According to r²SCAN, Ca2S4Si (010) (space group Pnma, no. 62) (top layer half a plane of Ca, then S) has an average surface energy of 0.65 J m-2, an E − E_VBM of occupied surface states of 0.71 eV and a mean tensile surface stress τ (in-plane average) of 0.2 N/m.

According to r²SCAN, OZr3 (11-26) (space group R32, no. 155) (top layer half a plane of O, then 3 Zr) has an average surface energy of 1.81 J m-2 and a mean tensile surface stress τ (in-plane average) of 1.8 N/m.

At the r²SCAN level, the (100) surface of Zn4SeS3 (space group P-43m) (ending in half a plane of Zn over 2 S and, on the other side, ending in half a plane of Zn over SeS) shows an average surface energy of 0.72 J m-2 and a mean tensile surface stress τ (in-plane average) of -0.3 N/m.

At the r2SCAN+rVV10 level, the (101) surface of NdScSb (space group I4/mmm) (ending in half a plane of Nd over Sc and, on the other side, ending in half a plane of Nd over Sb) shows an average surface energy of 1.33 J m-2 and a mean tensile surface stress τ (in-plane average) of 1.2 N/m.

At the r²SCAN level, Ag2CdS2Se2Si (110) (space group C2, no. 5) (top layer half a plane of Cd, then Se and, on the other side, top layer half a plane of Cd, then S) shows an average surface energy of 0.41 J m-2 and a mean tensile surface stress τ (in-plane average) of -0.1 N/m.

At the r²SCAN level, the (100) surface of Ca4Pt3Au (space group P4/mmm) (ending in Ca2PtAu over Ca2Pt2 and, on the other side, ending in Ca2Pt2 over Ca2PtAu) shows an average surface energy of 0.81 J m-2 and a mean tensile surface stress τ (in-plane average) of 1.1 N/m.

At the r²SCAN level, CN2Ta6 (10-11) (space group P-31m, no. 162) (top layer Ta, then Ta, Ta and N and, on the other side, top layer Ta, then N, Ta and C) shows an average surface energy of 3.01 J m-2 and a mean tensile surface stress τ (in-plane average) of 0.7 N/m.

According to r²SCAN, Al2NNb3 (111) (space group P4132, no. 213) (top layer Al, then Nb3N and, on the other side, top layer 3 Al, then 3 Nb) has an average surface energy of 2.30 J m-2 and a mean tensile surface stress τ (in-plane average) of 1.9 N/m.

According to r2SCAN+U, CoO8P2Sr2 (100) (space group P21/c, no. 14) (top layer SrO, then O and, on the other side, top layer O, then Sr) has an average surface energy of 0.75 J m-2, an E − E_VBM of occupied surface states of 0.19 eV, an E_CBM − ESS (lowest unoccupied surface state) of 0.20 eV and a mean tensile surface stress τ (in-plane average) of -0.2 N/m.

According to r²SCAN, As2Mg (100) (space group I4122, no. 98) (top layer As, then 2 Mg and, on the other side, top layer 2 As, then As) has an average surface energy of 0.67 J m-2, an E − E_VBM of occupied surface states of 0.51 eV, an E_CBM − ESS (lowest unoccupied surface state) of 0.22 eV and a mean tensile surface stress τ (in-plane average) of 0.6 N/m.

At the r²SCAN level, the (001) surface of Y2Sc4Al3C3 (space group C2/c) (ending in 3 Al over Y and, on the other side, ending in Y over 2 Sc) shows an average surface energy of 1.29 J m-2 and a mean tensile surface stress τ (in-plane average) of 0.3 N/m.

According to r²SCAN, FeO6PdTe (101) (space group P42nm, no. 102) (top layer O, then Pd and, on the other side, top layer FeO, then O) has an average surface energy of 1.13 J m-2 and a mean tensile surface stress τ (in-plane average) of -0.6 N/m.

According to r²SCAN, Cu2Gd2In (110) (space group P4/mbm, no. 127) (top layer Gd, then 2 In and, on the other side, top layer Cu, then Gd2Cu2) has an average surface energy of 1.27 J m-2 and a mean tensile surface stress τ (in-plane average) of 1.1 N/m.

According to r²SCAN, CuInLu (11-21) (space group P-62m, no. 189) (top layer 2 Cu, then 2 Lu and, on the other side, top layer CuIn, then Lu) has an average surface energy of 1.25 J m-2 and a mean tensile surface stress τ (in-plane average) of 1.1 N/m.

According to r²SCAN, CdS2Zn (30-1) (space group Cm, no. 8) (top layer Cd2Zn2S3, then S and, on the other side, top layer S, then Cd2Zn2S3) has an average surface energy of 0.51 J m-2 and a mean tensile surface stress τ (in-plane average) of 0.2 N/m.

According to r²SCAN, N4TiV3 (110) (space group Pm-3m, no. 221) (top layer V2N2, then TiVN2 and, on the other side, top layer TiVN2, then V2N2) has an average surface energy of 2.78 J m-2 and a mean tensile surface stress τ (in-plane average) of 2.7 N/m.

At the r²SCAN level, Al8Fe4Gd (100) (space group I4/mmm, no. 139) (top layer Al, then Al and 4 Fe and, on the other side, top layer GdAl4, then Al) shows an average surface energy of 1.63 J m-2 and a mean tensile surface stress τ (in-plane average) of 1.3 N/m.

According to r²SCAN, IrO3 (10-10) (space group R-3c, no. 167) (top layer 0.5 O (out of IrO3), then half a plane of IrO3 and IrO3 and, on the other side, top layer half a plane of IrO3, then IrO2.5 (out of IrO3) and IrO3) has an average surface energy of 1.31 J m-2 and a mean tensile surface stress τ (in-plane average) of -1.1 N/m.

At the r²SCAN level, L21 AlNi2Ta (111) (top layer Al, then Ni and, on the other side, top layer Ni, then Ta) shows an average surface energy of 2.48 J m-2 and a mean tensile surface stress τ (in-plane average) of 0.8 N/m.

At the r²SCAN level, O14Sr5V3 (10-10) (space group P63/m, no. 176) (top layer SrO2 (out of Sr2O2), then O and, on the other side, top layer Sr (out of Sr2O2), then O) shows an average surface energy of 0.85 J m-2 and a mean tensile surface stress τ (in-plane average) of 0.0 N/m.

According to r²SCAN, Ba2BiIrO6 (110) (space group P-1, no. 2) (top layer 2 O, then BiIr and, on the other side, top layer O, then 2 Ba) has an average surface energy of 0.79 J m-2 and a mean tensile surface stress τ (in-plane average) of 0.0 N/m.

At the r2SCAN+rVV10 level, P2S6Te (0001) (space group R3, no. 146) (top layer 3 S, then P) shows an average surface energy of 0.13 J m-2, an E_cleav of 16.1 meV/Å² and a mean tensile surface stress τ (in-plane average) of -0.1 N/m.

At the r²SCAN level, Ir3La2Sb4 (001) (space group Pnma, no. 62) (top layer La, then IrSb2 and, on the other side, top layer Sb, then IrSb) shows an average surface energy of 1.10 J m-2 and a mean tensile surface stress τ (in-plane average) of 0.5 N/m.

According to r²SCAN, AgMg8Zn2 (100) (space group C2/m, no. 12) (top layer Mg, then Ag and, on the other side, top layer Mg, then Mg and MgZn) has an average surface energy of 0.79 J m-2 and a mean tensile surface stress τ (in-plane average) of 1.0 N/m.